{"compound": "MgCdPN3", "space_group": "Pna2_1", "method": "DFT (r2SCAN)", "shear modulus [GPa]": 80, "Young's modulus [GPa]": 207}
{"compound": "Ba6Hf4O13", "space_group": "P4/mmm", "method": "DFT (r2SCAN)", "density [g/cm³]": 7.64, "energy above competing phases [meV/atom]": 55, "cohesive energy [eV/atom]": 6.61, "states at Fermi level [per eV per atom]": 0.04}
{"compound": "Cs2B3ON3", "space_group": "P321", "method": "DFT (r2SCAN)", "volume [Å³ per atom]": 19}
{"compound": "BaRh2B2", "space_group": "Fddd", "system": "(111) surface plane, sites: 1", "method": "RPA, on RPBE's structures", "adsorption energy of H in the RPA [eV]": -0.65, "adsorption energy of N in the RPA [eV]": -1.14, "adsorption energy of H less that of N in the RPA [eV]": 0.48}
{"compound": "CoIr", "space_group": "Pmma", "method": "DFT (r2SCAN)", "formation energy [eV per atom]": 0.0}
{"compound": "B2O3", "space_group": "R-3", "experiment": "B2O3 (α, hexagonal, P3121): band gap = 9.0 eV", "method": "hybrid DFT (HSE06)", "calculated band gap [eV]": 6.4}
{"compound": "Al4SiCN4", "space_group": "R3m", "method": "HSEsol", "calculated band gap [eV]": 4.4}
{"compound": "Zn9P2Se6", "space_group": "Imm2", "method": "r²SCAN+rVV10", "shear modulus [GPa]": 31, "Young's modulus [GPa]": 82}
{"compound": "Zn2NiO4", "space_group": "P4122", "method": "DFT (r2SCAN)", "magnetic moment [μB per atom]": 0.0}
{"compound": "Li2MgNb4O8", "space_group": "P2/m", "method": "DFT (r2SCAN)", "density [g/cm³]": 5.80, "energy above competing phases [meV/atom]": 5, "cohesive energy [eV/atom]": 6.22}
{"compound": "FeBe2", "space_group": "Fd-3m", "system": "(111) surface plane", "method": "DFT (r2SCAN)", "remark": "on the Fe side of (111), nearest to Fe", "barrier to splitting gaseous N2 in r2SCAN [eV]": 0.08}
{"compound": "Li4Ca3Si2N6", "space_group": "C2/m", "method": "DFT (r2SCAN)", "calculated band gap [eV]": 2.8}
{"compound": "germanium disulphide (GeS2)", "space_group": "I-42d", "system": "(101) surface plane", "method": "DFT (r2SCAN)", "surface energy [J/m²]": 0.6}
{"compound": "Y4O3(O2)3", "space_group": "C2/m", "method": "r²SCAN+rVV10", "formation energy [eV per atom]": -2.9}
{"compound": "B20 chromium monogermanide", "method": "DFT-PBEsol", "density [g/cm³]": 7.97, "energy above competing phases [meV/atom]": 65, "states at Fermi level [per eV per atom]": 0.97}
{"compound": "Hf8Si7Se9", "space_group": "P-4m2", "method": "r²SCAN+rVV10", "bulk modulus [GPa]": 111}